With HSE06 hybrid DFT, we obtain for Al on Hf's site next to Ta on Hf's site in monoclinic HfO2 [P21/c] (charge +1, spin 1/2, about C1 symmetry, nucleus: Al with 6 O at 1.84 to 2.10 Å, part of the defect, 2.08 Å from the atom with the most spin) (remark: a lower, rearranged state exists) a net spin on the atom (in its Voronoi cell) of -0.008 electrons, a net s spin on the atom (in its PAW sphere) of -0.002 electrons, a net p spin on the atom (in its PAW sphere) of -0.003 electrons and a net d spin on the atom (in its PAW sphere) of -0.002 electrons.